rVV10+SOC predicts that a 2D slab of tetragonal INU in P4/nmm, no. 129 (1-layer slab) has a net spin moment of 0.57 μB/atom.

r²SCAN predicts that Mg substituting for V in VIr3 in Pm-3m (1 in 8) has an a-axis lattice constant of 3.816 Å, a mean dopant–neighbour distance over the 12 closest atoms of 2.747 Å and a ΔV_atom/V_atom of 0.500 %.

HSE gives trigonal AlAsIn₂P₂ in P3m1, no. 156 a computed largest energy gap near the Fermi level of 1.382 eV and a computed electronic gap between occupied and empty levels of 1.382 eV.

GGA-PBEsol predicts that the (110) cubic CaPt₂Y surface in Fm3̄m, no. 225 (d_slab = 12.1 Å) has a WF of 3.10 eV.

GGA-PBEsol predicts that tetragonal PdPt₂Ti₂ in P4/mbm, no. 127 has an electronic DOS in a window of about ±0.4 eV centered on the Fermi energy of 0.725 states/eV per atom.

HSE gives Mn substituting for Cu in CuAu-ordered CuInS2 in P-4m2 (1 in 8) (remark: doubtful: it includes the strain energy of another functional's geometry) a substitutional energy of 0.13 eV.

MACE-MPA-0 (machine-learned potential) predicts that the (101) surface of CaLa2Cu2O6 in I4/mmm (11.1 Å film) has a surface energy σ of 0.73 J m⁻².

r²SCAN predicts that the Bi_Mn defect in monoclinic Cs₂MnCl₄ (cesium tetrachloromanganate(II)) in C2/m, no. 12 (1 in every 4 substituted) has an a-axis lattice constant of 7.289 Å, a b-axis length of 7.697 Å, a c-axis lattice parameter of 9.208 Å, a mean dopant–neighbour distance over the 6 closest atoms of 2.840 Å and a ΔV_atom/V_atom of 6.472 %.

HSE gives monoclinic Au₂PdZn₅ in C2/m, no. 12 an electronic DOS in a window of about ±0.4 eV centered on the Fermi energy of 0.198 states/eV per atom.

GGA-PBEsol predicts that the Hg_Zn defect in cubic AgScYZn in F4̄3m, no. 216 (1 in every 8 substituted) has an electronic DOS in a window of about ±0.4 eV centered on the Fermi energy of 0.958 states/eV per atom.

r²SCAN gives the (101̄0) surface plane of hexagonal Bi (bismuth) in P6₃/mmc, no. 194 (d_slab = 9.3 Å) a mean distance to the closest neighbouring atom of 2.993 Å, a separation of the film's two opposite outermost atomic planes of 6.196 Å and a shortest interatomic distance of 2.910 Å.

MS1 predicts that the (110) tetragonal Mg₅PdRh₄ surface in P4/mmm, no. 123 (d_slab = 6.6 Å) (remark: doubtful) has an electronic DOS in a window of about ±0.2 eV centered on the Fermi energy of 0.636 states/eV per atom.

HSE gives Pd4Au3Sn2 in C2/m a computed bandgap energy of 0.00 eV.

r²SCAN predicts that the (112̄0) rhombohedral CCrNNb surface in R3m, no. 160 (d_slab = 6.1 Å) (remark: doubtful) has a WF of 3.96 eV.

LDA predicts that a (110)-oriented film of Cl₆Cs₂FeLi (thickness of about 14 Å, with substitution of the outermost Cl by Br) has a largest local magnetic moment (spin contribution) of 3.809 μ_B.

HISS gives Ga substituting for Se in AuCuSeS3 in P21/m (12.5% Ga) (remark: doubtful) a total spin moment per cell of 1 μ_B.

r²SCAN+rVV10 gives the (100) tetragonal AlCu₂Ni surface in I4̄m2, no. 119 (d_slab = 5.4 Å) a WF of 4.63 eV.

HSE predicts that rhombohedral F₃HMg₈N₄ in R3̄m, no. 166 (remark: doubtful: the cell and its end members may not have kept one structure) has an energy relative to the composition-weighted average of Mg₂NF and Mg₂NH in their Fd3̄m forms of 2.776 meV atom⁻¹.

HSE predicts that monoclinic Pb₄S₂Se in C2/m, no. 12 has an electronic DOS in a window of about ±0.4 eV centered on the Fermi energy of 0.314 states/eV per atom and an energy relative to the composition-weighted average of Pb₄S₃ and Pb₄Se₃ in their R3̄m forms of 1.228 meV atom⁻¹.

PBEsol+D3(BJ) gives the (112̄0) rhombohedral ordered Ba₀.₅Sr₀.₅Te surface in R3m, no. 160 (d_slab = 11.7 Å) (remark: doubtful: it includes the strain energy of another functional's geometry) a surface energy σ of 0.79 J m⁻².

GGA-PBEsol gives the (010) monoclinic BiBrO₂Sr surface in P2₁/m, no. 11 (d_slab = 10.6 Å) a surface energy σ of 0.51 J m⁻².

PET-MAD-S 1.6 (machine-learned potential) gives Si substituting for Ti (site 1 of 2) in γ-Ti3O5 in C2/c (1 in 12) a substitutional energy of 2.06 eV.

r²SCAN gives orthorhombic Nb₅Te in Cmmm, no. 65 an a-axis lattice constant of 4.587 Å, a b-axis length of 13.77 Å and a c-axis lattice parameter of 3.514 Å.

HSE predicts that monoclinic Ge₄Sb₂SeTe₅ in Pm, no. 6 has a computed bandgap energy of 0.00 eV.

HSE gives orthorhombic BaFeO₄Sr in Cmcm, no. 63 (remark: doubtful) a spin polarization near E_F of 99.90 %.

r²SCAN predicts that a neutral Sb vacancy in Nb3Sb in Pm-3n (32-atom cell) has an electronic DOS in a window of about ±0.4 eV centered on the Fermi energy of 0.885 states/eV per atom.

HSE03 predicts that the neutral Ga_Rh defect in hexagonal Ga₃Rh₂RuSc₃ in P6̄2m, no. 189 (calculated in a cell of 27 atoms) has an electronic DOS in a window of about ±0.4 eV centered on the Fermi energy of 0.551 states/eV per atom.

SCAN+rVV10 gives trigonal ordered Hf₀.₅Zr₀.₅O in P321, no. 150 an enthalpy of formation of -2.98 eV/atom.

HISS+SOC predicts that the (010) orthorhombic HfO₈SiTi₂ surface in Cmm2, no. 35 (d_slab = 9.7 Å) has an ionisation energy of 8.63 eV.

GGA-PBEsol gives tetragonal HfN₅VZr₃ in I4mm, no. 107 (remark: not the ground state) a net spin moment of 0.14 μB/atom.

MS0 predicts that the (100) tetragonal La₂Pd₂Sn surface in P4/mbm, no. 127 (d_slab = 11.7 Å) has an electronic DOS in a window of about ±0.2 eV centered on the Fermi energy of 0.516 states/eV per atom.

GGA-PBEsol gives the (110) surface of MgCoAs in Pnma (10.1 Å film) a WF of 4.10 eV.